rhombohedral FeScLa2O6 in R-3, no. 148 by PBE+U → total magnetic moment per atom 0.50 μB per atom
orthorhombic LiGaSe2 (lithium gallium selenide) in Fdd2, no. 43 by DFT-PBE → lattice parameter along the a axis 8.385 Å, b-axis lattice constant 8.387 Å, c-axis length 11.01 Å, D_calc 4.025 g/cc, avg. NN distance rNN 2.480 Å; vs expt.: LiGaSe2 (Pna21): density = 4.24 g/cm³ (single crystal, calculated from X-ray cell)